When a film of rock-salt KF(100) on hexagonal GaN(11-20) is calculated with r2SCAN+rVV10, the separation work is 0.910 J m-2, the minimum atom–atom distance between film and substrate is 2.26 angstrom and the interface dipole Δ is -3.81 eV.
When orthorhombic NiGe(101)/tetragonal LaOF(101) is calculated with r2SCAN+rVV10 with HSE06 band edges (remark: this method failed a lab check: a barrier's change between two metals on one substrate), the Ec − EF at the interface is 3.06 eV and the EF − Ev at the interface is 3.33 eV.